Q: What does HSE06+D3(BJ) give for C4O6 in P21/c, no. 14 (remark: without LO-TO splitting)?
A: The highest phonon wavenumber at q = 0 (without LO–TO splitting) is 1965 1/cm.

Q: What does mTASK give for Sr2AuP in Fm-3m, no. 225?
A: The average electron effective mass is 0.20 m_e.

Q: What does r2SCAN meta-GGA give for ordered Mg0.25Hg0.75O in I4/mmm, no. 139 (remark: doubtful)?
A: The cell parameter along the c axis is 10.45 Å.

Q: What does DFT (PBEsol) give for Ru2CuAl in P4mm, no. 99?
A: The bulk modulus is 222 GPa.